PET-OMAD-S (machine-learned potential) predicts that Al7P4As3 in R3m (R3m order with 14% unlike pairs) has a total energy with respect to the R3m configuration with 43% unlike-atom pairs of 0.244 meV per atom.